Task: estimate the LC-ωPBE result for a Ge DB backed by three Ge atoms near the Ge(001)/GeO2 interface (1.5 Å into the Ge from interface 2, total charge 0, reaction: Ge• + H2O → Ge-OH + H) (remark: one path at one site in one model; the released atom ends up bonded, not free; an end point may not be fully relaxed; not checked against measurements).
Answer: energy of the reaction-path starting point relative to the neutral dangling bond and H2O at infinite separation 0.21 eV

Q: What does PBEsol + Landauer transport give for substitutional Ru on Al sites at the Σ5 (210)[001] STGB in L1₂ Al3Sc (0.89 solutes per nm² of boundary) (remark: the same calculation in r2SCAN missed its lab check on pure metals' clean boundaries; may not be converged)?
A: The solute-induced increase in specific grain boundary resistance is 0.63 fΩ m², the resistance–area product (RA) is 2.11 fΩ m², the mean electron reflection probability is 54.9 % and the Landauer conductance per unit area is 0.2608 ×10¹⁵ S/m².